Simulation summary

Formula  Symmetry  Functional  Theoretical minimum vertical gap between the valence and conduction bands [eV]
Ba₄SbAsO  I4mm, No. 107  HSE06  1.20